Co(tmeda)(C2H4) adsorbed on Co(0001), tmeda: tetramethylethylenediamine / RPBE//rev-vdW-DF2 (remark: the same calculation in rev-vdW-DF2 missed its lab check) / E_f (vs. Co(s), CH4(g), NH3(g), H2(g)) 10.14 eV
monoclinic HfO2 [P21/c], In on Hf's site, charge 0, spin 1/2, about C1 symmetry, nucleus: Hf with 7 O at 2.07 to 2.18 Å, 2.07 Å from the atom with the most spin / hybrid DFT (HSE06) (remark: a lower, rearranged state exists) / Voronoi spin population of the atom -0.017 electrons / integrated s spin density inside the atomic PAW sphere -0.001 electrons / l = 1 component of the spin population in the atom's PAW sphere -0.001 electrons / Nd↑ − Nd↓ in the atom's PAW sphere -0.017 electrons
gaseous La(SiH3)Cl2⁻, doublet, anion of: dichloro(silyl)lanthanum / ωB97X-D3(BJ) / stockholder (Hirshfeld) charge on La 0.27 e / net charge on the silyl ligand from Hirshfeld analysis -0.45 e / q_Hirshfeld per Cl atom -0.41 e / Hirshfeld spin population on the La atom 0.93 / Hirshfeld spin on the silyl ligand 0.04 / integrated spin density on each Cl atom (Hirshfeld partitioning) 0.02
[MoO2F3(OH)]²⁻(aq), dist. oct., spin mult. 1 / B3LYP-D4/C-PCM with no outer waters / oxygen–hydrogen bond length for the most positive hydrogen 0.970 Å / ZPE correction 63.7 kJ/mol / coordination number of molybdenum 6
copper dialuminide (CuAl2) [I4/mcm], pair of Ti atoms, each substituting for Al,, θ-phase supercell with 96 lattice sites / RPBE on rescaled r2SCAN geometries (remark: not checked against measurements; may not be converged with the k-mesh; only an order of magnitude, with no vibrational entropy) / log10 of the equilibrium association constant K = [XY]/([X][Y]) in dilute solution at 100 °C (pair and free-solute concentrations per host atom) 2.0 / log10 of the equilibrium association constant K = [XY]/([X][Y]) in dilute solution at 400 °C (pair and free-solute concentrations per host atom) 1.4
clean α-Al2O3(0001), N atom (in C2H6N; bonded to 2 C, and to Al of the surface) of the adsorbed product of the step SiMe3(NMe2) → SiMe3* + NMe2*, surface coverage 0.73 nm⁻² / r2SCAN ΔSCF on r2SCAN+rVV10 geometries (remark: its lab check passed, but had no case like this; the product may have lower forms) / N 1s core-level binding energy (CLBE, from the surface's pre-adsorption vacuum level, aligned to one measured peak) 401.35 eV
one yttrium atom on an unsupported 1H-MoTe2 monolayer with a pair of tellurium vacancies stacked directly above one another in the two faces / rev-vdW-DF2 on r2SCAN+rVV10 geometries (remark: not checked against measurements; leaving the opening costs more) / through-plane migration barrier across the sheet from the deepest site 0.91 eV
gaseous B(SiH3)3⁺, doublet, rearranged, cation of: tris(silyl)borane / ωB97X-D3(BJ) / zero-point energy correction 2.130 eV